Computed values

crystal & system & functional & remark & energy of the heaped or upright form less the flat-lying form [eV] \\
\hline
a 5-atom Ag cluster on bare β-Si3N4(0001) & unreacted with the surface & r²SCAN+rVV10 & this method missed its lab check; the surface is metastable, as it has a lower form; the flat form isn't level & 0.08 \\